rocksalt CsBr / DFT-PBE (remark: doubtful) / harmonic mean of the directional hole effective masses 1.667 m₀
ferroelectric NaNO2, +0.5% biaxial strain in the (010) plane / DFT-r2SCAN (remark: doubtful) / harmonic mean of the directional hole effective masses 8.989 m₀
t-ZrO2, +1% uniaxial strain along [110] / DFT-PBEsol (remark: doubtful) / harmonic mean of the directional hole effective masses 1.444 m₀
zincblende AlAs, -1% uniaxial strain along [111] / DFT (LDA) / harmonic mean of the directional hole effective masses 0.244 m₀ / strain-induced change in total energy 0.933 meV per atom / σ (uniaxial, tension positive) -1.338 GPa